[DFT-r2SCAN] barium magnesium zinc phosphide BaMgZnP2 in Pnma, No. 62, (101) face (remark: may be polar): surface energy γ = 0.81 J m⁻²
[DFT-r2SCAN] β-Al2O5Ti in Cmcm, No. 63, (011) face: surface energy γ = 0.98 J m⁻²